Within r²SCAN+rVV10, polar orthorhombic (Pca21) ZrO2 with Al on 6.25% of the cation sites and compensating vacancies on 1.56% of the O sites ((111) film at 0% biaxial strain, one quasi-random Zr30Al2O63 cell, uniform polarization reversal with oxygen crossing the cation planes, through Pbcm) (remark: this method missed its lab check; real films switch at far lower fields) is found to have a forward intrinsic coercive field (maximum-slope estimate from the switching path) of 15.6 MV/cm and an intrinsic Ec from the steepest slope of the path (backward) of 13.3 MV/cm.

a freestanding (211)-oriented antipolar Pbca ZrO2 thin film with a thickness of 2 cation layers (Miller indices referred to a 10.1 × 5.3 × 5.1 Å cell, clean surface) was studied in r²SCAN+rVV10 (remark: not checked against measurements; it may have no barrier to the lower form; only metastable), where its effective coordination number (ECN) in cation layer 1 from the surface, top and bottom averaged equals 5.6.

Mo(CO)6 adsorbed on a full inhibitor layer of hexafluoroacetylacetone (enol) (bound by Hhfac + OH* → C5HO2F6* + H2O; 2.7 per nm²) on a-Al2O3 with a surface OH coverage of 7.2 per nm² (1.11 nm² supercell) was studied in r²SCAN+rVV10 (remark: one patch of a glass that a learned potential made; the slab has a lower form), where its smallest separation between an O atom of the molecule and an H atom of an inhibitor equals 2.49 Å, its vertical position of the precursor's Mo atom relative to the topmost non-hydrogen atom of the unperturbed layer, positive above equals 1.5 Å and its Bader charge of the adsorbate equals 0.00 e.

Vacancy-mediated migration of Ru in tantalum disilicide in P6_222, No. 180 (Ta-substitutional, in a pair with V_Ta, rich limits at Δμi = 0 or zero vacancy formation energy, whichever is reached first, without other compounds) was studied in optB86b-vdW on r²SCAN geometries (remark: the same calculation in r2SCAN missed its lab check; an upper bound; diffusion in real samples may be far faster), where its activation energy of diffusion with equilibrium vacancies, Ta-rich equals 8.44 eV and its activation energy of diffusion with equilibrium vacancies, Si-rich equals 7.08 eV.

Within ωB97M-V//PBE0-D3(BJ), the gas-phase reaction Rh(MeCp)(CO)2 + H2 → RhH(CO)2 + MeCpH (remark: not checked against measurements) is found to have a heat of reaction at 298 K (ΔH, negative if exothermic) of 169.6 kJ mol⁻¹, a free energy change ΔG for the reaction at 298 K, 1 bar of 147 kJ mol⁻¹, a free energy change ΔG for the reaction at 500 K, 1 bar of 131 kJ mol⁻¹ and a free energy change ΔG for the reaction at 700 K, 1 bar of 116 kJ mol⁻¹.

Sc-doped polar orthorhombic ZrO2 (Pca2₁) with Sc on 6.25% of cation sites and charge-compensating vacancies on 1.56% of O sites ((111) film, biaxial strain ε = 0%, one Zr30Sc2O63 quasirandom cell, lowest-lying unconstrained +P to −P path found, 32 f.u.) was studied in HSE06 on r²SCAN+rVV10 geometries (remark: not checked against measurements; its saddle is one of uniform reversal), where its activation barrier for ferroelectric switching equals 29.1 meV per formula unit.

Within optB88-vdW//rev-vdW-DF2, A15 Mo3Al in Pm-3n is found to have an enthalpy of formation at 298 K (harmonic approximation) of -0.230 eV/atom.

Within r2SCAN, a Zn atom (bonded to 5 O; 3.44 Å from the defect) at an O vacancy (charge 0; the missing O was bonded to 2 In and 1 Zn; nearest metals In at 1.8 Å, In at 1.8 Å, Zn at 2.9 Å, Zn at 3.4 Å and Ga at 3.6 Å) in amorphous form of InGaZnO4 (remark: such values missed their lab check; a learned potential made the glass) is found to have a nuclear quadrupole coupling constant C_Q of ⁶⁷Zn of 34.3 MHz and an electric field gradient asymmetry parameter of 0.73.

The reaction Mo(CO)6 → Mo(CO)5* + CO at a full inhibitor layer of pivalic acid (bound by tBuCOOH + NH2* → C5H9O2* + NH3; 3.4 per nm²), less one molecule per cell, on amorphous Si3N4, surface groups: 4.3 NH2/nm² + 4.3 NH/nm² (surface cell area 1.16 nm², p = 10 Pa) was studied in transition-state theory on HSE06-D3(BJ)//r²SCAN+rVV10 (remark: not checked against measurements; its edge-sharing tetrahedra may be unusually reactive; one patch of a glass that a learned potential made; the slab has a lower form; with estimated vibrations), where its log10 k_fwd (k_fwd in s⁻¹, adsorbed reactant) at 250 °C equals -5.2.

Within r2SCAN, O_i in a-Ga-Zn-O (Ga:Zn = 1:1) (local structure when q = 0: peroxide unit, one O bound to Ga/Zn at 1.88/1.99 Å, the other to Zn/Zn at 1.98/1.98 Å, EC − EF = 0, energy referred to ½O2) (remark: a learned potential made the glass; not checked against measurements, and a related check on crystals missed; a single hole may be bound too weakly; one site in one model) is found to have an energy required to form the defect in charge state -1 of 0.23 eV.

Within HSE06 + Boltzmann transport with a constant mean free path, LaRh2B2C in I4/mmm, No. 139 (at the r2SCAN equilibrium geometry) (remark: not checked against measurements) is found to have a transverse Lorentz-force magnetoresistance Δρ/ρ (mean over three axes, B × MFP = 100 T nm) of 1.1 %, a transverse Lorentz-force magnetoresistance Δρ/ρ (mean over three axes, B × MFP = 1000 T nm) of 28 %, a longitudinal orbital MR ratio [ρ(B) − ρ(0)]/ρ(0) at Bℓ = 100 T nm, three-axis mean of 0.22 % and a longitudinal orbital MR ratio [ρ(B) − ρ(0)]/ρ(0) at Bℓ = 1000 T nm, three-axis mean of 7.0 %.

Within optB88-vdW//r²SCAN+rVV10, the reaction MoOCl4 → MoOCl3* + Cl* on Cu (111), bare (0.88 nm² supercell) (remark: not checked against measurements) is found to have a ΔE, separated reactants → adsorbed products of -2.28 eV.

Within HSE06, H_i point defect near the interface of a-Al2O3 on a-In3GaZn2O8 (0.5 Å from interface 1 in a-In3GaZn2O8, bonded to 1 O for q = +1 and to 1 In + 1 Zn for q = -1) (remark: one site in one model; one charge is only metastable; its depth differs with its charge; this method missed its lab check) is found to have a thermodynamic charge-state transition energy (+1/-1) measured from the valence band top of amorphous Al2O3 of 3.12 eV and an E_CBM(a-Al2O3) − ε(+1/-1) of 2.32 eV.

An In atom (neighbours O at 2.10, 2.13, 2.19, 2.27 and 2.45 Å; H at 1.99 Å; nearest metal Ga at 3.00 Å; 1.99 Å from the defect) at an O vacancy holding one H (charge 0; as H on metal; the missing O was bonded to 1 In and 2 Ga; nearest metals Ga at 1.6 Å, Ga at 1.9 Å, In at 2.5 Å, Zn at 3.3 Å and In at 3.5 Å) in amorphous InGaZnO_x (In/Ga/Zn molar ratio 1/3/2) was studied in HSE06 on r²SCAN geometries (remark: a learned potential made the glass; it may ionize in a larger cell; this form is never the stable one in HSE06), where its Ns↑ − Ns↓ in the atom's PAW sphere equals 0.028 electrons, its p-electron spin moment of the atom within its PAW sphere equals 0.029 electrons and its d-orbital spin population in the atom's PAW sphere equals 0.008 electrons.

a freestanding MgO thin film with (110) surfaces and 10 cation layers derived from the Fm-3m rocksalt structure (2×2 slab, coverage of 1 NH3 per 50 Å² on each face) was studied in one-shot HSE06 on r²SCAN+rVV10 orbitals and geometries (remark: not checked against measurements; sensitive to the arrangement of H; the k-mesh can miss a band edge), where its energy from the valence band maximum to the vacuum level (average of both surfaces) equals 5.69 eV, its electron affinity averaged over both surfaces equals 1.67 eV and its calculated band gap (counting any surface states) equals 4.0 eV.

Within LAK on r²SCAN geometries, an O atom (bonded to 3 In; 2.78 Å from the defect) at interstitial H (charge -1; as H on metal; nearest metals In at 1.8 Å, In at 1.8 Å, In at 3.2 Å, In at 3.3 Å and In at 3.5 Å) in amorphous InGaZnO_x (In/Ga/Zn molar ratio 10/1/1) (remark: such values missed their lab check; a learned potential made the glass; usually not the lowest form at this charge; includes a lasting rearrangement of the glass) is found to have a C_Q(¹⁷O) of 3.24 MHz.

the loss of one F atom from adsorbed PF3 to the Ir(111) surface, leaving PF2* and F* was studied in RPBE//rev-vdW-DF2 (remark: not checked against measurements), where its energy of reaction with all species adsorbed separately equals 0.67 eV.

wurtzite ZnO with 41.7% Cd on the cation sublattice (zero pressure, one Zn28Cd20O48 SQS, single-domain state) was studied in r2SCAN (remark: not checked against measurements; the gap is narrow, which makes responses unsure), where its elastic stiffness coefficient c11 (Voigt notation) equals 169 GPa, its elastic stiffness coefficient c12 (Voigt notation) equals 114 GPa, its elastic stiffness coefficient c13 (Voigt notation) equals 104 GPa, its elastic stiffness coefficient c33 (Voigt notation) equals 166 GPa and its elastic stiffness coefficient c44 (Voigt notation) equals 27 GPa.

C on O's site in alpha-quartz GeO2 in P3121 was studied in r2SCAN (remark: this charge state isn't settled), where its nearest-neighbour distance dNN of C (neighbour: O), charge -1 equals 1.30 Å, its displacement of C from the lattice site in charge state -1 equals 0.27 Å, its nearest-neighbour distance dNN of C (neighbour: Ge), charge -2 equals 1.85 Å and its displacement of C from the lattice site in charge state -2 equals 0.60 Å.

An H atom (of a hydroxyl; nearest O at 0.984 and 2.00 Å; its O has Zn at 2.04 Å (which has 4 O), In at 2.23 Å (5 O), In at 2.41 Å (4 O)) at interstitial H (charge -1; as a hydroxyl; nearest metals Zn at 2.6 Å, In at 2.7 Å, In at 2.7 Å, Zn at 2.9 Å and In at 2.9 Å) in amorphous InGaZnO_x (In/Ga/Zn molar ratio 2/1/2) was studied in LAK on r²SCAN geometries (remark: such values missed their lab check, which had only other elements; a learned potential made the glass; it may ionize in a larger cell; metals trap two of the electrons, and in HSE06 such forms are almost never as stable as charge +1), where its nuclear quadrupole coupling constant C_Q of ²H equals 0.245 MHz and its electric field gradient asymmetry parameter equals 0.03.

Within rev-vdW-DF2, the decomposition of the SiBr adsorbate to Br and Si adatoms on molybdenum (321) (remark: not checked against measurements) is found to have an energy of reaction with all species adsorbed separately of -2.18 eV.

A Ga atom (bonded to 4 O; 2.74 Å from the defect) at interstitial H (charge +1; as a hydroxyl; nearest metals Ga at 2.5 Å, Ga at 2.7 Å, In at 2.7 Å, In at 2.7 Å and Ga at 2.8 Å) in indium gallium oxide (amorphous, 1 In per 1 Ga) was studied in HSE06 on r²SCAN geometries (remark: such values missed their lab check; a learned potential made the glass), where its nuclear quadrupole coupling constant C_Q of ⁷¹Ga equals 31.3 MHz.

aqueous [HfF3(OH)(H2O)2] (octahedral, singlet) was studied in ωB97M-V/SMD//B3LYP-D4 with no outer waters, where its HOMO eigenvalue equals -11.281 eV, its LUMO energy (may be a diffuse state) equals 0.611 eV, its continuum solvation free energy ΔG_solv equals -173.8 kJ mol⁻¹ and its dipole moment μ equals 15.21 D.

Within LAK ΔSCF on r²SCAN geometries, an O atom (neighbours In at 2.11 Å (which has 5 O), In at 2.16 Å (6 O), In at 2.23 Å (6 O), Zn at 2.26 Å (4 O), Zn at 2.34 Å (5 O); 2.33 Å from the defect) at interstitial H (charge -1; as H on metal; nearest metals Zn at 1.7 Å, Zn at 1.7 Å, In at 2.6 Å, Zn at 2.8 Å and Zn at 3.0 Å) in indium zinc oxide (amorphous, 1 In per 3 Zn) (remark: not checked against measurements; a learned potential made the glass; usually not the lowest form at this charge; includes a lasting rearrangement of the glass; without the cell's charged background, about 0.2 eV higher per unit of positive charge) is found to have an EB(O 1s) − ⟨EB(O 1s, defect-free film)⟩ of -0.53 eV.